Simulation summary

| crystal | space group | method | result |
|---|---|---|---|
| strontium palladium silver antimonide SrPdAgSb2 | P4/nmm, #129 | r²SCAN | nearest neighbours (Pd–Sb) 2.64 Å; nearest neighbours (Ag–Sb) 2.85 Å; nearest neighbours (Sr–Sb) 3.53 Å |
| rubidium uranium tin telluride Rb2U2SnTe6 | C2/m, #12 | r²SCAN+rVV10 | nearest neighbours (U–Te) 3.05 Å; nearest neighbours (Sn–Te) 3.17 Å; nearest neighbours (Rb–Te) 3.64 Å |
| Ba8Pt2Ag3 | C2/m | r²SCAN | nearest neighbours (Ba–Pt) 3.10 Å; nearest neighbours (Ba–Ag) 3.32 Å |
| Na8As2Se | C2/m, #12 | r²SCAN+rVV10 | nearest neighbours (Na–Se) 2.84 Å; nearest neighbours (Na–As) 2.91 Å |